Ag$_{2}$SbS$_{3}$ in Immm, #71 by DFT-r2SCAN -> bulk resistivity times mean free path along the axis where the product is largest 38.3 ×10⁻¹⁶ Ω m²
Rb$_{2}$HgAcF$_{8}$ in P-1, #2 by r2SCAN shifted to the HSE06 gap -> refractive index extrapolated to infinite wavelength 1.61, high-frequency relative permittivity 2.59, refractive index at 589 nm 1.68, long-wavelength birefringence 0.197, optical birefringence at 589 nm 0.268, direct-transition absorption onset at α = 1 × 10⁴ cm⁻¹ 2.44 eV